trigonal WNiP8 in P-31c, trigonal / DFT-r2SCAN / shortest P–P bond length: 2.22 Å / nearest-neighbour bond length d(Ni–P): 2.30 Å / nearest-neighbour bond length d(W–P): 2.51 Å
rhombohedral BaSrBiAt in R3m, rhombohedral / r²SCAN+rVV10 / nearest-neighbour bond length d(Sr–Bi): 3.33 Å / nearest-neighbour bond length d(Ba–Bi): 3.44 Å / nearest-neighbour bond length d(Sr–At): 3.67 Å
monoclinic C11H10N2O3 in P21/m, monoclinic / r²SCAN+rVV10 / nearest-neighbour bond length d(C–H): 1.08 Å / nearest-neighbour bond length d(C–O): 1.21 Å / nearest-neighbour bond length d(C–N): 1.34 Å
monoclinic SrIn2As2 in P21/m, monoclinic / r²SCAN+rVV10 / nearest-neighbour bond length d(In–As): 2.67 Å / nearest-neighbour bond length d(Sr–As): 3.10 Å
triclinic SeS in P1, triclinic / r²SCAN+rVV10 / shortest S–S bond length: 2.06 Å / nearest-neighbour bond length d(Se–S): 2.23 Å
orthorhombic Ca2ScAlSe5 in Cmc21, orthorhombic / DFT-r2SCAN / nearest-neighbour bond length d(Al–Se): 2.32 Å / nearest-neighbour bond length d(Sc–Se): 2.62 Å / nearest-neighbour bond length d(Ca–Se): 2.95 Å
hexagonal SrMgPd in P-62m, hexagonal / DFT-r2SCAN / nearest-neighbour bond length d(Mg–Pd): 2.84 Å / nearest-neighbour bond length d(Sr–Pd): 3.18 Å
triclinic C8H12FN7O3 in P-1, triclinic / r²SCAN+rVV10 / nearest-neighbour bond length d(H–O): 0.98 Å / nearest-neighbour bond length d(H–N): 1.01 Å / nearest-neighbour bond length d(C–H): 1.08 Å / nearest-neighbour bond length d(C–O): 1.25 Å / nearest-neighbour bond length d(C–N): 1.32 Å / nearest-neighbour bond length d(C–F): 1.35 Å
orthorhombic Cu2NpRuO8 in Cmmm, orthorhombic / r²SCAN+U / nearest-neighbour bond length d(Ru–O): 1.78 Å / nearest-neighbour bond length d(Cu–O): 1.90 Å / nearest-neighbour bond length d(Np–O): 1.91 Å
orthorhombic CaTiSb3 in Pbcm, orthorhombic / r²SCAN+rVV10 / nearest-neighbour bond length d(Ti–Sb): 2.76 Å / shortest Sb–Sb bond length: 3.05 Å / nearest-neighbour bond length d(Ca–Sb): 3.28 Å
monoclinic RbCuInCl6 in C2, monoclinic / r²SCAN+rVV10 / nearest-neighbour bond length d(Cu–Cl): 2.29 Å / nearest-neighbour bond length d(In–Cl): 2.45 Å / nearest-neighbour bond length d(Rb–Cl): 3.21 Å
orthorhombic Y3Al3Sn2 in Cmcm, orthorhombic / DFT-r2SCAN / shortest Al–Al bond length: 2.65 Å / nearest-neighbour bond length d(Al–Sn): 2.80 Å / nearest-neighbour bond length d(Y–Al): 3.03 Å
triclinic Hg2AsF3 in P-1, triclinic / r²SCAN+rVV10 / nearest-neighbour bond length d(As–F): 1.74 Å / shortest Hg–Hg bond length: 3.07 Å
La3Pd7Si4 in C2/m / DFT-r2SCAN / nearest-neighbour bond length d(Pd–Si): 2.44 Å / nearest-neighbour bond length d(La–Pd): 3.05 Å / nearest-neighbour bond length d(La–Si): 3.07 Å
monoclinic PtS2Cl8 in P21/c, monoclinic / r²SCAN+rVV10 / nearest-neighbour bond length d(S–Cl): 2.00 Å / nearest-neighbour bond length d(Pt–Cl): 2.33 Å
orthorhombic Sc6Ag5Sn in Immm, orthorhombic / DFT-r2SCAN / nearest-neighbour bond length d(Sc–Ag): 2.92 Å / nearest-neighbour bond length d(Sc–Sn): 3.01 Å
orthorhombic SrPd4Pt in Cmmm, orthorhombic / DFT-r2SCAN / nearest-neighbour bond length d(Pd–Pt): 2.68 Å / nearest-neighbour bond length d(Sr–Pd): 3.12 Å
C12H8AgN2O4 in P21/c / r²SCAN+rVV10 / nearest-neighbour bond length d(C–H): 1.08 Å / nearest-neighbour bond length d(C–O): 1.24 Å / nearest-neighbour bond length d(C–N): 1.33 Å / shortest C–C bond length: 1.39 Å / nearest-neighbour bond length d(Ag–O): 2.17 Å
tetragonal ScTi4Pt5 in P4/mmm, tetragonal / DFT-r2SCAN / nearest-neighbour bond length d(Ti–Pt): 2.76 Å / shortest Sc–Sc bond length: 2.85 Å
triclinic C16H10AgF6N4O2Sb in P-1, triclinic / r²SCAN+rVV10 / nearest-neighbour bond length d(Ag–N): 2.20 Å
monoclinic Li4RuTcO6 in C2, monoclinic / DFT-r2SCAN / nearest-neighbour bond length d(Tc–O): 1.98 Å / nearest-neighbour bond length d(Li–O): 2.00 Å / nearest-neighbour bond length d(Ru–O): 2.00 Å
orthorhombic La4Ni3Zn in Pmm2, orthorhombic / DFT-r2SCAN / nearest-neighbour bond length d(Ni–Zn): 2.63 Å / shortest Ni–Ni bond length: 2.67 Å / nearest-neighbour bond length d(La–Ni): 2.85 Å
rhombohedral Co2Ni3Pt in R-3m, rhombohedral / DFT-r2SCAN / nearest-neighbour bond length d(Co–Ni): 2.49 Å / nearest-neighbour bond length d(Ni–Pt): 2.53 Å
triclinic TlAgSn2Cl6 in P1, triclinic / r²SCAN+rVV10 / nearest-neighbour bond length d(Sn–Cl): 2.52 Å / nearest-neighbour bond length d(Ag–Cl): 2.67 Å / nearest-neighbour bond length d(Tl–Cl): 3.19 Å
monoclinic RbNbSBr4 in C2, monoclinic / r²SCAN+rVV10 / nearest-neighbour bond length d(Nb–S): 2.15 Å / nearest-neighbour bond length d(Nb–Br): 2.53 Å / nearest-neighbour bond length d(Rb–Br): 3.58 Å
tetragonal NdCo4B4 in P42/n, tetragonal / DFT-r2SCAN / shortest B–B bond length: 1.79 Å / nearest-neighbour bond length d(Co–B): 1.98 Å / nearest-neighbour bond length d(Nd–B): 2.80 Å
monoclinic RbK2Np3S8 in Cm, monoclinic / r²SCAN+rVV10 / nearest-neighbour bond length d(Np–S): 2.59 Å / nearest-neighbour bond length d(K–S): 3.03 Å / nearest-neighbour bond length d(Rb–S): 3.10 Å
orthorhombic Ba2BiAlS5 in Pnma, orthorhombic / r²SCAN+rVV10 / nearest-neighbour bond length d(Al–S): 2.19 Å / nearest-neighbour bond length d(Bi–S): 2.54 Å / nearest-neighbour bond length d(Ba–S): 3.24 Å
V3Pt5 in P4/mmm / DFT-r2SCAN / nearest-neighbour bond length d(V–Pt): 2.65 Å / shortest Pt–Pt bond length: 2.72 Å
orthorhombic ScAgAu2 in Pmmn, orthorhombic / DFT-r2SCAN / nearest-neighbour bond length d(Sc–Au): 2.88 Å / nearest-neighbour bond length d(Ag–Au): 2.89 Å
hexagonal Zr5SnSb3 in P63/mcm, hexagonal / DFT-r2SCAN / nearest-neighbour bond length d(Zr–Sn): 2.89 Å / nearest-neighbour bond length d(Zr–Sb): 2.92 Å / shortest Zr–Zr bond length: 2.96 Å
Rb2NpO2Cl4 in C2/m / r²SCAN+rVV10 / nearest-neighbour bond length d(Np–O): 1.76 Å / nearest-neighbour bond length d(Np–Cl): 2.65 Å / nearest-neighbour bond length d(Rb–O): 3.08 Å